First-principles data

compound  space group  case  theory  remark  principal ²⁷Al hyperfine value (smallest in size) [MHz]  principal ²⁷Al hyperfine value (middle in size) [MHz]  principal ²⁷Al hyperfine value (largest in size) [MHz]
alpha-Al2O3  R-3c  F on O's site next to N on O's site, charge +1, spin 1/2, about C1 symmetry, nucleus: Al with 5 O at 1.82 to 2.03 Å and 1 N at 2.10 Å, 2.1 Å from the atom with the most spin  HSE06  the isotropic part lacks core polarization  3.19  3.32  16.6